{"compound": "amorphous SiO2 surface carrying 4.1 × 10¹⁴ OH/cm²", "system": "band of the twist of CH2 bonded to C and Si (mixed with the rock of CH3 bonded to C; one mode per cell) at the reacting site before the step O-H* + O-Si(nPr)Cl2* → (O)2Si(nPr)Cl* + HCl (earlier: Si(nPr)Cl3 binds at O-H and loses Cl as HCl), 1.5 nm² surface cell", "method": "r2SCAN+rVV10", "remark": "one small patch, and a learned potential made the glass", "contrib. of named motion to band [%]": 41}